Computed values

[ωB97M-V//r²SCAN+rVV10] OH-terminated amorphous SiO2 (4.1 OH nm⁻²), imidazole adsorbed, 1.45 nm² supercell (remark: not checked against measurements; one patch of a glass that a learned potential made; the slab has a lower form): adsorption energy for molecular (undissociated) adsorption, negative if favorable = -1.26 eV
[harmonic transition-state theory on RPBE//rev-vdW-DF2] CH3F* → CH3* + F* on Mo(110): log10 of the forward rate constant in s⁻¹ at 200 °C = 5.5, log10 of the forward rate constant in s⁻¹ at 300 °C = 6.9, log10 of the forward rate constant in s⁻¹ at 400 °C = 7.8, lg(k_rev/s⁻¹) at 300 °C, site-normalised, unit coverages = -9.0, log10 of the fraction of gas-phase collisions with the surface that lead to reaction at 300 °C = -8.8
[optB88-vdW//rev-vdW-DF2] reaction CCCCC* → CCC* + C2* on Si-terminated MnP-type RhSi(011) (axes b < a < c) (remark: the same calculation in rev-vdW-DF2 missed its lab check; a much lower path may exist): activation energy from the adsorbed reactant = 1.83 eV
[ωB97X-D3(BJ)] gaseous Zr(MeCp)Me(OMe)⁺, singlet, cation of: methoxo(methyl)(methylcyclopentadienyl)zirconium: center-to-ligand d_min(Zr–C) = 2.181 Å, longest Zr(center)–C(ligand) distance = 2.488 Å, distance between the zirconium and oxygen atoms = 1.873 Å, C-Zr-MeCp angle = 109 degrees, angle subtended at Zr by C and O = 104 degrees, MeCp-Zr-O angle = 119 degrees
[PBEsol + Boltzmann transport with a constant relaxation time] SrPtSi (P213), r2SCAN structure (remark: the same calculation in r2SCAN missed its lab check on Hall coefficients for a constant mean free path): weak-field ordinary Hall coefficient at 295 K = 11.5 ×10⁻¹⁰ m³/C
[HSE06 (relaxed in HSE06)] O-vacancy defect in amorphous InGaZnO4, EF at the CBM, referenced to ½O2 (remark: a learned potential made the glass; not checked against measurements): site-to-site variation (standard deviation) of ΔHf for the defect with charge +2 = 0.59 eV
[transition-state theory with Eckart tunneling on ωB97M-V//ωB97X-D3(BJ)] ligand redistribution SiH(CH3)3(g) + AlH3(g) → SiH2(CH3)2(g) + AlH2(CH3)(g) (remark: not checked against measurements): high-pressure-limit log₁₀(reaction efficiency per collision) at 100 °C = -15.9, high-pressure-limit log₁₀(reaction efficiency per collision) at 200 °C = -13.5, high-pressure-limit log₁₀(reaction efficiency per collision) at 300 °C = -11.9, high-pressure-limit log₁₀(reaction efficiency per collision) at 400 °C = -10.8
[RPBE//r²SCAN+rVV10] non-crystalline Si3N4 with areal densities of 4.3 fluorine atoms/nm² and 4.3 NH groups/nm², etch step (*N)2SiF2 + COF2(g) → (*N)SiF3 + *N(COF) (COF2 breaking the Si-N back bond; once the site has reacted with 1 HF), Si site, starting coordination 2 F (1.58, 1.58 Å) + 2 N (1.72, 1.74 Å), rupture of the 1.72 Å bond, lateral cell area 1.16 nm² (remark: not checked against measurements; one patch of a glass that a learned potential made; one site of one small amorphous model; the surface is metastable, as it has a lower form): E_ads = E(surface + reactant) − E(surface) − E(reactant) = 0.03 eV, net energy change from non-interacting reactants to product at the preferred site among those tested = -0.85 eV